{"compound": "NaPtCu", "space_group": "Imma", "method": "DFT (r2SCAN)", "volume [Å³/atom]": 16.2}
{"compound": "(110) Ho2MgGeO6 surface", "space_group": "Pmc21", "method": "band alignment (HSE06, as a correction to r2SCAN)", "remark": "4f levels left out", "barrier height for electron injection from GaAs (HSE06) [eV]": 1.27, "Ev(GaAs) − Ev at the HSE06 level [eV]": 1.73, "limiting energy barrier from GaAs at the lowest-energy facet with the HSE06 hybrid functional [eV]": 1.27}
{"compound": "BaSrI4", "space_group": "P2/m", "method": "r2SCAN+rVV10", "magnetic moment per atom [Bohr magnetons per atom]": 0.00}
{"compound": "Sc3Ti13C14", "space_group": "Pm-3m", "method": "DFT (r2SCAN)", "elastic shear modulus [GPa]": 153, "Young's modulus [GPa]": 372}
{"compound": "Ta4Rh13Pt3", "space_group": "P4/mmm", "method": "DFT (r2SCAN)", "formation energy [eV per atom]": -0.53}
{"compound": "AsP3", "space_group": "P21/m", "method": "r2SCAN+rVV10", "elastic shear modulus [GPa]": 22, "Young's modulus [GPa]": 54}
{"compound": "(101) LaPdGa6 surface", "space_group": "P4/mmm", "method": "DFT (r2SCAN)", "electron work function [eV]": 3.65}
{"compound": "CsRbNa2ZrO4", "space_group": "Ima2", "method": "r2SCAN+rVV10", "Wulff-shape surface energy Σγ_hkl A_hkl/ΣA_hkl [J/m^2]": 0.52, "flatness of the Wulff construction": 1.21}
{"compound": "Rb3LiHf11Te24", "space_group": "P-1", "method": "hybrid DFT (HSE06)", "calculated energy band gap [eV]": 0.54}
{"compound": "(001) NbMn6RuAs2 surface", "space_group": "P4mm", "system": "slab: large", "method": "DFT (r2SCAN)", "meta-GGA (r2SCAN) adsorption energy for *H [eV]": -0.18, "meta-GGA (r2SCAN) adsorption energy for *S [eV]": -1.20, "hydrogen adsorption energy minus sulfur adsorption energy with the r2SCAN meta-GGA functional [eV]": 1.02}
{"compound": "Re2RuC", "space_group": "P-6m2", "method": "DFT (r2SCAN)", "formation energy [eV per atom]": -0.03}
{"compound": "USc6C6", "space_group": "R-3", "method": "hybrid DFT (HSE06)", "calculated energy band gap [eV]": 0.72}
{"compound": "SrLa7Cr4Ru4O24", "space_group": "Pm", "method": "DFT (r2SCAN)", "remark": "the magnetic order is undecided", "largest atom-resolved magnetic moment [μB]": 2.33, "saturation magnetic polarisation Js [T]": 0.12, "absolute spin polarisation at the Fermi level [%]": 100, "ferromagnetic stabilization energy relative to the lowest competing magnetic order [meV per magnetic atom]": -29}
{"compound": "MgIn7V7O28(SO4)", "space_group": "P1", "method": "r2SCANh", "calculated energy band gap [eV]": 4.61}
{"compound": "O3-NaScO2", "method": "r2SCAN+rVV10", "mass density [g/cc]": 3.60, "formation energy with respect to competing phases [meV per atom]": -199, "cohesive energy (E_coh) [eV per atom]": 5.92}
{"compound": "(131) LiNi4CoO6 surface", "space_group": "C2/m", "method": "DFT (r2SCAN)", "remark": "on (131), next to Co and O", "ΔE‡_diss from H2(g) (r²SCAN) [eV]": 0.3, "dissociation barrier of adsorbed H2 (r2SCAN) [eV]": 0.44, "transition-state energy ETS for dissociative adsorption of H2 (r²SCAN) [eV]": 0.30, "r2SCAN final-state (FS) energy of H2 split into neighbouring adsorbates [eV]": -0.33}
{"compound": "RbZr2SeS3", "space_group": "Cmcm", "method": "r2SCAN+rVV10", "formation energy [eV per atom]": -1.71}
{"compound": "Al2WO6", "space_group": "P42/mnm", "method": "hybrid DFT (HSE06)", "calculated minimum vertical gap between the valence and conduction bands [eV]": 3.05, "calculated E_gap with SO coupling [eV]": 3.05}
{"compound": "BaAgGe", "space_group": "P63/mmc", "system": "v(Ba)^{×}", "method": "DFT (r2SCAN)", "total magnetic moment change ΔM upon vacancy formation [μB]": 5.19}
{"compound": "Ra3LaPd4", "space_group": "P21/m", "method": "DFT (r2SCAN)", "magnetic moment per atom [Bohr magnetons per atom]": 0.00}
{"compound": "CsMoSb", "space_group": "P63/m", "method": "r2SCAN+rVV10", "magnetic moment per atom [Bohr magnetons per atom]": 0.00}
{"compound": "BiTe", "space_group": "R-3m", "method": "DFT (r2SCAN)", "elastic shear modulus [GPa]": 10, "Young's modulus [GPa]": 26}
{"compound": "ZnHfTa2O8", "space_group": "C2/c", "method": "DFT (r2SCAN)", "formation energy [eV per atom]": -3.05}
{"compound": "(01-1) HgVO3 surface", "space_group": "P-1", "method": "r2SCAN+rVV10", "surface energy per unit area [J/m^2]": 0.30}